Simulation summary

crystal & symmetry & functional & result \\
\hline
ZrCuAg2 & No. 119 & DFT (PBEsol) & Hill-averaged Poisson ratio 0.404 \\
YScCS & No. 186 & hybrid DFT (HSE06) & lowest optical phonon frequency at Γ (imaginary shown as negative) 81.36 cm⁻¹ \\
NbS2Br2 & No. 2 & SevenNet-l3i5+D3(BJ) (machine-learned potential) & volume 24 A^3/atom \\
NiGe2 (nickel digermanide) & No. 58 & DFT (r2SCAN) & DOS within ~0.2 eV of EF 0.352 states/eV per atom \\